Calculations on trigonal ZrSn3S7Te (P3m1, No. 156) (uniaxial strain ∥ [1-100]: +1.6%, transverse dimensions constant) with rev-vdW-DF2 yield an electronic density of states near the Fermi level (within about 0.4 eV) of 0.207 states/eV per atom, an E_strained − E_unstrained of 1.719 meV/atom and a uniaxial stress (tension positive) of 1.528 GPa. Calculations on H4GeNBr3 (R3) with HSE06+D3 (remark: doubtful: two programs disagree under rev-vdW-DF2) yield a calculated min. direct gap of 2.845 eV. Calculations on monoclinic Cs4CdZnSi2 (C2/m, No. 12) with DFT-r2SCAN yield an average Si-site bond length (2 nearest neighbors) of 2.448 angstrom. Calculations on triclinic C10H10O4Te2 (P-1, No. 2) (pressure: 1.5 GPa) with GW (G0W0 from r2SCAN) yield a calculated min. direct gap of 4.842 eV.